Task: estimate the harmonic transition-state theory on RPBE//rev-vdW-DF2 result for the H-transfer step from adsorbed OOH to the Rh(111) surface, OOH* → O2* + H* (remark: a bond is so stretched that an adsorbate may be little more than its pieces; the barrier may be far too high, as the path may not begin at the reactant's lowest pose; only an estimate, as no saddle converged).
Answer: log10 of the forward rate constant in s⁻¹ at 200 °C 6.4, log10 of the forward rate constant in s⁻¹ at 300 °C 7.2 and log10 of the forward rate constant in s⁻¹ at 400 °C 7.8

Q: What does rev-vdW-DF2//r2SCAN+rVV10 give for the etch step H2O2(g) → H2O (near the surface, with no covalent bond to it) + O (on a further Si and a further Si), with the surface's Si-Si parted (the first reaction of H2O2 near the Si-Ge back bond of (*Ge)2(*SiH)SiH; Ge in place of two of the site's Si neighbours) on H-terminated Si(100)-(2×1), one H per dimer atom (cell area 1.18 nm²) (remark: r2SCAN+rVV10 missed its lab check on barriers; another bond may react more easily)?
A: The E_a from the adsorbed state is 0.58 eV, the transition-state energy relative to the separated reactants is 0.31 eV, the E_a,rev is 4.96 eV and the overall barrier (largest rise from any state to a later one) is 0.58 eV.

Task: estimate the r2SCAN+rVV10 result for a shorted capacitor of tetragonal (P4mm) BaTiO3 (001) between Ru-ended RuAl(001) electrodes (16 cation planes thick, ending in TiO2 below and BaO above, CsCl-type RuAl strained to fit the film, abrupt single-domain model) (remark: not checked against measurements; the electrode is strained by up to 5.9%).
Answer: energy per unit area for upward polarization relative to downward 0.15 J/m^2

Q: What does DFT (PBEsol) give for germanium-doped wurtzite GaN (6.25% of the cation sites) with 2.08% compensating cation vacancies (cell and ions relaxed to zero stress, single Ga44Ge3N48 SQS cell) (remark: not checked against measurements)?
A: The static dielectric constant perpendicular to c at fixed strain is 10.36 and the static relative permittivity ε_r along c at constant strain is 11.35.

Q: What does optB88-vdW//r2SCAN+rVV10 give for the reaction [C6H5N]H* + Mo(NMe2)4 → [C6H5N]Mo(NMe2)3* + HNMe2 (Mo(NMe2)4 = tetrakis(dimethylamido)molybdenum) at a full inhibitor layer of aniline (bound by aniline + OH* → C6H6N* + H2O; 4.5 per nm²), less one molecule per cell, on OH-terminated amorphous Al2O3 (7.2 OH nm⁻²) (supercell area of 1.11 nm²) (remark: not checked against measurements; one patch of a glass that a learned potential made; the separated products may be too high; the slab has a lower form)?
A: The ΔE, separated reactants → separated products is 0.97 eV.

Task: estimate the detailed balance with unit sticking on r2SCAN+rVV10//rev-vdW-DF2 result for SiH3OC(CH3)(CHC(CH3)(O))(ads) on Mo(110) (remark: the same calculation in rev-vdW-DF2 missed its lab check on binding energies; a lower, chelated state may have been missed; some starts fell apart, so it may be short-lived).
Answer: log10 of the thermal desorption rate constant k_des in s⁻¹ at 200 °C -32.5, log10 of the thermal desorption rate constant k_des in s⁻¹ at 300 °C -23.3 and log10 of the thermal desorption rate constant k_des in s⁻¹ at 400 °C -16.9

Q: What does HSE06-D3//r2SCAN+rVV10 give for atomic H adsorbed on β-Si3N4(0001) with 6.0 Cl and 6.0 NH per nm² (coverage 0.67 per nm²) (remark: not checked against measurements)?
A: The ΔE_ads (negative means binding) is 0.01 eV and the adsorption energy per half H2 molecule consumed, free H2 as reference is 2.28 eV.

Q: What does optB88-vdW//PBE0-D3(BJ) give for the gas-phase reaction CH3C(CH2)NCH2 → CH3CCH + CH2NH (remark: not checked against measurements)?
A: The heat of reaction, ΔH, at 298 K is 152.4 kJ mol⁻¹.

Q: What does DFT (r2SCAN) give for an O atom (of a hydroxyl; neighbours Ga at 1.92 Å (which has 5 O), Zn at 1.94 Å (5 O); H at 0.988 Å; 0.99 Å from the defect) at an O vacancy holding two H (charge +2; as one H on metal and a hydroxyl; the missing O was bonded to 2 In and 1 Ga; nearest metals In at 2.1 Å, In at 2.4 Å, Ga at 2.4 Å, Ga at 3.2 Å and Zn at 3.5 Å) in amorphous In-Ga-Zn-O (In:Ga:Zn = 3:1:2) (remark: such values missed their lab check; a learned potential made the glass)?
A: The ¹⁷O C_Q is -4.93 MHz and the electric field gradient asymmetry parameter is 0.37.

Q: What does ωB97M-V without VV10//ωB97X-D3(BJ) give for gaseous BCl2(SMe) (name: dichloro(methanethiolato)borane) (remark: not checked against measurements)?
A: The mean static electronic polarizability volume α′ is 11.3 Å3.

Q: What does DFT (PBEsol) give for the step along [001] on the (110) surface of W [Im-3m] (unreconstructed, one layer high, from the vicinal (310) surface with terraces 4.5 Å wide)?
A: The step relaxation energy per period (unrelaxed minus relaxed) is 244 meV, the excess broken bonds over the flat terrace per repeat unit of the step edge (bond length ≤ 3.28 Å) is 2, the repeat distance along the step is 3.16 Å and the height difference between adjacent terraces is 2.23 Å.

Q: What does r2SCAN+rVV10 give for a free-standing (111) slab of polar orthorhombic (Pca21) Hf0.5Zr0.5O2 with 5 cation layers (P ∥ c, alternating Hf/Zr planes, unpassivated) (remark: not checked against measurements)?
A: The film-center polar displacement along the bulk polar direction divided by the bulk polar displacement is 77 %, the magnitude of the in-plane relative cation–anion displacement in the middle of the slab is 0.223 Å and the polar cation shift u_⊥ w.r.t. anions (film center, toward the + face) is 0.063 Å.

Q: What does r2SCAN+rVV10 give for MoOCl4 adsorbed on α-cristobalite SiO2(101) with 4.9 Si-H per nm² (1.63 nm² cell)?
A: The minimum Mo(molecule)–H(surface) distance is 2.45 Å and the net charge of the adsorbed molecule by Bader charge analysis is -0.03 e.

Q: What does HSE06+rVV10 on r2SCAN+rVV10 geometries give for one Cs atom on free-standing graphene with a six-atom hole (one ring) (remark: not checked against measurements; leaving the opening costs more)?
A: The permeation barrier across the sheet, referenced to the landing site is 0.44 eV.

Task: estimate the optB88-vdW//rev-vdW-DF2 result for Ta(NH3)Br2* → Ta(NH3)Br* + Br* on the N-terminated ε-TaN(10-11) surface (remark: this method puts whole depositions too far uphill).
Answer: reaction energy relative to isolated adsorbed species, without coadsorbate interactions -0.37 eV

Task: estimate the PBE0-D3(BJ) result for the gas-phase reaction MoO2(NMe2)2 → MoO2(NMe2) + NMe2 (remark: not checked against measurements).
Answer: bond dissociation enthalpy (BDE) at 298 K 320.4 kJ mol⁻¹ and entropy change of the reaction at 298 K and 1 bar 200 J/(mol K)